Zr$_2$HfCN$_2$ (P3m1, trigonal) by rSCAN → D(E) averaged from about 0.4 eV below to about 0.4 eV above E$_F$ 0.276 states/eV per atom
Ni$_3$CoO$_4$ (Cmmm, orthorhombic) by DFT (PBE) → D(E) averaged from about 0.4 eV below to about 0.4 eV above E$_F$ 0.726 states/eV per atom, spin polarization near the Fermi level -45.82 %, maximum local spin moment 2.475 Bohr magnetons